DFT results

- alpha-cristobalite SiO₂ (101) surface carrying 4.9 × 10¹⁴ single silanols/cm², band of the antisymmetric Hf-Cl stretch of Cl bonded to Hf (mixed with the torsion of OH bonded to Si; one mode per cell) at the reacting site before the step O-HfCl3* + H → O-HfCl2* + HCl (earlier: HfCl4 binds at O-H and loses Cl as HCl), 1.6 nm² per periodic cell: r2SCAN+rVV10 (remark: such values missed their lab check in r2SCAN+rVV10; less sure, as it couples to atoms that were held) harmonic wavenumber 366 cm-1, harmonic wavenumber with D in place of H 356 cm-1